DFT results

Calculations on Ti-doped monoclinic ZrO2 (P21/c) with 12.5% of cation sites substituted (stress-free, one quasi-random Zr28Ti4O64 cell) with r2SCAN+rVV10 (remark: not checked against measurements) yield a pseudocubic short-axis length of 5.087 angstrom, a median of the three pseudocubic lattice parameters of 5.191 angstrom and a longest pseudocubic lattice constant of 5.268 angstrom. Calculations on the dissociative attachment process e + ZrCl4(NH3) → Cl + ZrCl3(NH3)⁻ in the gas phase with ωB97M-V//ωB97X-D3(BJ) (remark: not checked against measurements) yield a 0 K thermochemical threshold energy of 3.80 eV. With RPA@PBEsol//r2SCAN+rVV10, we obtain for SiMe3Cl adsorbed on a free monolayer of MoS2 (coverage 0.72 per nm², intact) (remark: not checked against measurements) an adsorption energy (negative if bound) of -0.30 eV. Calculations on gaseous PH2(CF3)⁺ (doublet, cation of: (trifluoromethyl)phosphine) with ωB97X-D3(BJ) yield a center–ligand internuclear distance R(P–H) of 1.405 angstrom, a d(P–C) of 1.916 angstrom, an angle C-P-H of 111 degrees and a ∠H–P–H of 111 degrees. Calculations on the reaction O-H* + MoOF4 → O-MoOF3* + HF on Cu2O(100) with bridging OH at an areal density of 5.6/nm², standing in for copper's native oxide (1.43 nm² cell) with rev-vdW-DF2//r2SCAN+rVV10 (remark: not checked against measurements) yield a final-state energy with products adsorbed, relative to reactants at infinite separation of -0.90 eV, an E(separated products) − E(separated reactants) of -0.55 eV and a product desorption energy of 0.35 eV. With r2SCAN+rVV10, we obtain for the ClF3/amorphous InGaZnO4 adsorption system with a bare substrate (coverage 0.86 per nm², intact) (remark: partly dissociated, with a bond stretched by over 18%; one small patch, and a learned potential made the glass; at best metastable, as a reacted form is lower in r2SCAN+rVV10) a deformation energy of the surface of 0.53 eV, an adsorbate preparation energy of 0.75 eV, a ΔE_int of the deformed adsorbate and slab of -2.58 eV, a nonlocal dispersion contribution to the adsorption energy of -0.25 eV, a ΔZPE of adsorption of 0.02 eV and a highest harmonic vibrational frequency of the adsorbate of 640 cm⁻¹. Calculations on the aqueous cleavage of the In-N bond of In(OH)2(H2O)-NHIn(OH)2(H2O) (a cluster model of InN) by H2O2 (keeping its O-O bond) (3 further explicit waters, etchant at 1 mol/L, a path on which the metal first binds the new group) with ωB97M-V/SMD//B3LYP-D4 (remark: this method missed its lab check; includes the metal's uptake of water; the metal may hold too few waters; forms with a further bridge, which can be much lower, were left out) yield an electronic energy of the entrance-channel complex relative to the separated-reactant asymptote of -109.8 kJ/mol, an electronic energy of TS1 (In–O bond formation and H transfer) relative to the separated reactants of -68.9 kJ/mol, an electronic energy change from separated reactants to the intermediate in which the metal has gained a ligand other than water and the bond is still intact of -100.8 kJ/mol, a relative electronic energy of TS2 (In-N scission, separated reactants as zero) of -41.1 kJ/mol and an E_el(product complex) − E_el(separated reactants) of -91.5 kJ/mol. Calculations on 4H-SiC (space group P6₃mc) in which P replaces 2.08% of the C atoms (1.0×10²¹ cm⁻³) (periodic array of neutral dopants, site beside 4 Si (hexagonal), at the undoped r2SCAN lattice, site symmetry 3m, no spin-orbit coupling) with LAK on r2SCAN geometries (remark: not checked against measurements; another form is close in energy, and other methods may prefer it) yield a Fermi level position with respect to the conduction band edge (E_F − E_c) of 0.301 eV. With ωB97M(2)//PBE0-D3(BJ), we obtain for the gas-phase reaction Zr(NMe2)4 → ZrH(NMe2)3 + MeN=CH2 (remark: not checked against measurements) a heat of reaction at 298 K (ΔH, negative if exothermic) of 187.3 kJ/mol. Calculations on Si on the Rh site in orthorhombic Rh2Si [Pnma, No. 62] (site of multiplicity 4 and symmetry .m., lowest such form found) with r2SCAN + dilute-defect thermodynamics with r2SCAN vibrations (remark: not checked against measurements) yield a log10 of the equilibrium defect site fraction (per lattice site) at 400 °C, on-stoichiometry of -18.2, a log10 of the equilibrium defect concentration per lattice site at 400 °C with 0.2 at.% excess Rh of -26.2 and a log10 of the equilibrium defect concentration per lattice site at 400 °C with 0.2 at.% excess Si of -2.8. With PBE0-D3(BJ)//ωB97X-D3(BJ), we obtain for the gas-phase dissociative electron attachment e⁻ + CHClBrI → CHClBr⁻ + I (remark: not checked against measurements) a 0 K thermochemical threshold energy of 0.48 eV. Calculations on SiH2(NEt2)2 adsorbed on β-Si3N4(0001) with 6.0 NH2 and 6.0 NH per nm² (coverage 0.67 per nm², intact) with r2SCAN+rVV10 yield a shortest N-H···N hydrogen bond length, from surface H to acceptor N of 2.35 angstrom and a largest Si-N bond length change upon adsorption of 0.011 angstrom.